Simulation summary

crystal & symmetry & theory & field gradient Vzz (Co) [×10²¹ V/m²] & field gradient's asymmetry (Co) & quadrupole coupling size (Co) [MHz] & highest NQR line (Co) [MHz] & field gradient Vzz (Sn) [×10²¹ V/m²] & field gradient's asymmetry (Sn) \\
\hline
Co1 La2 Sn1 Y1 & P4/mmm, tetragonal & r2SCAN & -12.0 & 0.00 & 122 & 26.1 & 0.96 & 0.00 \\